First-principles data

Compound	Space group	System	Functional	Remark	Principal ¹¹B hyperfine value (smallest in size) [MHz]	Principal ¹¹B hyperfine value (middle in size) [MHz]	Principal ¹¹B hyperfine value (largest in size) [MHz]	Core-polarization part of the isotropic ¹¹B hyperfine coupling [MHz]
c-boron nitride	-	magnesium–magnesium defect pair (Mg_B–Mg_B), charge -1, spin 1/2, about C2v symmetry, nucleus: B with 4 N at 1.46 to 1.60 Å, 1.46 Å from the atom with the most spin, mean of 2 alike	HSE06	in a test radical the isotropic part was over 25% off the all-electron value	-15.2	-21.1	-23.1	2.34
rock-salt magnesium oxide	-	boron–lithium defect pair (B_Mg–Li_Mg), charge +1, spin 1/2, about Cs symmetry, nucleus: B with 3 O at 1.39 to 1.42 Å, 2 Mg at 2.41 Å and 1 Li at 2.44 Å, part of the defect, 2.79 Å from the atom with the most spin	HSE06	HSE06, which gave the structure, may spread the hole too far; in a test radical the isotropic part was over 25% off the all-electron value	-0.81	-1.17	1.69	0.12
hexagonal gallium nitride	-	aluminum–boron defect pair (Al_Ga–B_Ga), charge +1, spin 1/2, about Cs symmetry, nucleus: B with 3 N at 1.53 Å, part of the defect, 2.77 Å from the atom with the most spin	HSE06	in a test radical the isotropic part was over 25% off the all-electron value	-0.62	-0.68	1.38	0.86
α-quartz silica	P3_221	boron–lithium defect pair (B_Si–Li_i), charge +1, spin 1/2, about C1 symmetry, nucleus: B with 3 O at 1.35 to 1.41 Å, part of the defect, 2.49 Å from the atom with the most spin	HSE06	in a test radical the isotropic part was over 25% off the all-electron value	-1.44	-1.72	2.15	0.11